gallium nitride, S–Sn defect pair (S<sub>N</sub>–Sn<sub>Ga</sub>), N↑ − N↓ equivalent to 0 μB at q = +2 and 1 μB at q = +1, higher-lying local minimum at q = +2 by HSE06 hybrid DFT (remark: the pair isn't bound at some charges; such energies were too low in their lab check) -> vertical electron photoionization energy of the defect in charge state +1 1.11 eV, vertical emission energy for radiative hole capture at charge state +1 2.10 eV
zincblende SiGe, B–vacancy defect pair (B<sub>Si</sub>–V<sub>Si</sub>), chemically ordered alloy, total spin moment of 1 μ_B in the -2 charge state and 0 μ_B in the -3 charge state by HISS (remark: the spin is unsure; the same atoms are lower as another defect; a lower electronic state was found; the pair isn't bound at some charges; such values missed their lab check) -> vertical electron photoionization energy of the defect in charge state -3 0.20 eV, vertical emission energy for radiative hole capture at charge state -3 1.15 eV
monoclinic hafnium oxide, vacancy–H defect pair (V<sub>O</sub>–H<sub>i</sub>), 3-coordinate O site, mean O–Hf bond length 2.08 Å, spin-only moments 0 μB (charge +1) and 1 μB (charge 0) by HSE06 hybrid DFT (remark: one charge is never the lowest (negative U); such energies were too low in their lab check) -> vertical electron photoionization energy of the defect in charge state 0 1.39 eV
silicon, N–O defect pair (N<sub>Si</sub>–O<sub>i</sub>), total magnetization (μB): 1 for q = 0, 0 for q = -1 by r2SCAN meta-GGA (remark: such energies were too low in their lab check) -> vertical electron photoionization energy of the defect in charge state -1 0.28 eV, vertical emission energy for radiative hole capture at charge state -1 0.50 eV
h-boron nitride, B vacancy, N↑ − N↓ equivalent to 1 μB at q = -2 and 0 μB at q = -3, higher-lying local minimum at q = -3 by r2SCAN meta-GGA (remark: an unsure charge correction; such energies were too low in their lab check) -> vertical electron photoionization energy of the defect in charge state -3 0.89 eV, vertical emission energy for radiative hole capture at charge state -3 3.89 eV
aluminum nitride, As replacing Al, total magnetization (μB): 0 for q = 0, 1 for q = -1 by HISS (remark: one charge is never the lowest (negative U); such values missed their lab check) -> vertical electron photoionization energy of the defect in charge state -1 3.23 eV, vertical emission energy for radiative hole capture at charge state -1 3.39 eV
diamond (carbon), substitutional Cl impurity, total magnetization (μB): 2 for q = -1, 1 for q = -2 by HISS (remark: such values missed their lab check) -> vertical electron photoionization energy of the defect in charge state -2 0.39 eV, vertical emission energy for radiative hole capture at charge state -2 5.63 eV
zinc-blende GaAs (space group F-43m), C on As's site next to a vacancy of Ga, net spin 0 μB at charge 0 and 1 μB at charge -1, in a metastable form at charge -1 by HSE06 hybrid DFT (remark: the same atoms are lower as another defect; the pair isn't bound at some charges; such energies were too low in their lab check) -> vertical electron photoionization energy of the defect in charge state -1 0.61 eV, vertical emission energy for radiative hole capture at charge state -1 0.74 eV
beta-gallium oxide (space group C2/m, monoclinic), Se replacing O, oxygen site having 3 gallium neighbours, mean distance 1.91 Å, excess of spin-up over spin-down worth 0 μB at charge +4 and 1 μB at charge +3, charge +4 relaxed to a metastable form by HISS (remark: it has rearranged away from the named sites; a lower electronic state was found; one charge is never the lowest (negative U); the host also self-traps holes; such values missed their lab check) -> vertical photoionization energy for hole emission from charge state +4 4.44 eV
HZO (space group Pc, monoclinic), N at an interstitial site, N↑ − N↓ equivalent to 0 μB at q = +3 and 1 μB at q = +2, higher-lying local minimum at q = +2 by HISS (remark: the host also self-traps holes; such values missed their lab check) -> vertical photoionization energy for hole emission from charge state +3 6.22 eV
anatase (titanium dioxide), Mn replacing Ti, total magnetization (μB): 2 for q = +1, 3 for q = 0 by r2SCAN meta-GGA (remark: the same atoms are lower as another defect; the spin is unsure; may be a broken-symmetry spin state; the host also self-traps holes; such energies were too low in their lab check) -> vertical photoionization energy for hole emission from charge state +1 1.07 eV
cubic Y2O3 (space group Ia-3), vacancy of Y, on the Y site with 6 O neighbours at a mean 2.28 Å, net spin 2 μB at charge +1 and 1 μB at charge 0 by HSE06 hybrid DFT (remark: the host also self-traps holes; such energies were too low in their lab check) -> vertical photoionization energy for hole emission from charge state +1 2.22 eV